Calculated properties

r2SCAN run on tetragonal MnPtCu2 (I4/mmm), (100) slab, 5.5 Å thin film finished: electronic density of states near the Fermi level (within about 0.2 eV) = 0.449 states/eV per atom, DOS spin polarization near E_F = -21.61 %, maximum atom-resolved spin moment = 4.378 μ_B
r2SCAN+SOC run on Au3Ag4In2 (C2/m) finished: electronic density of states near the Fermi level (within about 0.2 eV) = 0.295 states/eV per atom